compound, symmetry, case, method, result
Ir1 Ni6 Sb1, "Fm-3m, no. 225", (331)-oriented surface, r²SCAN, E_surf 1.8 J/m²
Cu3 Ir1 O6 Sc2, "C2/m, no. 12", -, r2SCAN+U, bulk modulus B 154 GPa
Ca2Ni3O8, C2/m, -, r2SCAN+U, particle elongation (Gibbs–Wulff construction) 1.26; flatness of the minimum-surface-energy crystal shape 1.17; relative area of the most exposed facet family in the Wulff construction 46 %; Wulff-averaged surface energy 1.31 J/m²; energy of formation for a particle 5 nanometres in size -1.470 eV/atom; Wulff shape sphericity Ψ 0.90
Ba1 La11, "P-3m1, no. 164", -, GGA-PBEsol, average volume per atom 35 Å³ per atom
SrCa2B12O21, Pmn21, -, r²SCAN, average volume per atom 8 Å³ per atom
ZrGeSb, P4/nmm, -, r²SCAN, crystal density 7.46 g/cc; energy above the lowest-energy combination of other phases 2 meV per atom; atomization energy per atom 4.69 eV/atom; density of states at the Fermi energy 0.32 per eV per atom
Ba10RuO11, Immm, -, r²SCAN, shear modulus G 37 GPa; Young's modulus of elasticity 97 GPa
Ni2 Sc3 Zr3, "Amm2, no. 38", H at an interstitial site, BEEF-vdW, net cell magnetic moment change ΔM for one added H atom 0.00 μB
BiZnO2F, P4mm, -, r2SCAN+D4, formation energy -1.8 eV/atom
Al4 O9 Zn3, "R3m, no. 160", -, "a calculation of effective masses (r2SCAN on HSE06's structure, without spin-orbit coupling)", absolute CBM offset between spin channels 0.00 eV; interband spacing to the next-higher band at the electron band edge 0.92 eV; smallest energy separation to the next band among states near the valence band maximum 0.00 eV; hole effective mass in the lightest direction 2.06 m0; depth of the highest opposite-spin valence state below the valence band maximum 0.00 eV; energy separation to the next band at the valence band maximum 0.00 eV
Bi2 O7 Pt2, "Fd-3m, no. 227", -, r2SCAN+rVV10, crystal density 10.89 g/cc; energy above the lowest-energy combination of other phases 19 meV per atom; atomization energy per atom 4.42 eV/atom
Se8 Si1 Ta16, "P4mm, no. 99", -, r2SCAN+D4, crystal density 11.05 g/cc; density of states at the Fermi energy 0.366 per eV per atom
defect stannite HgGa2S4, -, -, r²SCAN, shear modulus G 22 GPa; Young's modulus of elasticity 56 GPa
Nd2 Sc1 Si2, "P4/mbm, no. 127", -, r²SCAN, shear modulus G 56 GPa; Young's modulus of elasticity 136 GPa
Na1 Se2 Si1, "P2/m, no. 10", -, r2SCAN+rVV10, crystal density 3.45 g/cc; energy above the lowest-energy combination of other phases 16 meV per atom; atomization energy per atom 3.68 eV/atom
Cs1 Hf1 S6 Sc3, "P2_1/m, no. 11", -, r²SCAN, average volume per atom 25 Å³ per atom